First-principles data

* hexagonal Sc2Al (P63/mmc), antisite disorder, long-range order parameter S = 0.01, with 1 fully ordered and 0 fully disordered: PBEsol (remark: the lattice partly rebuilt itself on relaxing; a cell changed shape, which a film might not allow) smallest nearest-neighbour separation between aluminum atoms 2.52 angstrom, shortest Al–Sc distance 2.67 angstrom, smallest nearest-neighbour separation between scandium atoms 2.74 angstrom
* Zr4Al3 (P6/mmm), antisite disorder, long-range order parameter 0.01, where 1 is ordered and 0 random: PBEsol (remark: the lattice partly rebuilt itself on relaxing; a cell changed shape, which a film might not allow) smallest nearest-neighbour separation between aluminum atoms 2.45 angstrom, shortest Al–Zr distance 2.63 angstrom, smallest nearest-neighbour separation between zirconium atoms 2.54 angstrom